Calculated properties

At the r2SCAN on r2SCAN+rVV10 geometries level, an N atom (in a molecule with no bond to the surface; bonded to N and 2 C; accepting an H bond from O) of intact adsorbed Me2NNH2 on α-cristobalite SiO2(101) with 4.9 single silanols per nm² (coverage 0.61 per nm²) shows a Bader charge on N in the ground state of -0.79 e, a Bader charge on core-ionised N, counting the hole's positive charge of -0.85 e and an extra electrons in the adsorbate's Bader volumes with the core hole relative to the ground state (overestimate of charge transfer) of 0.11.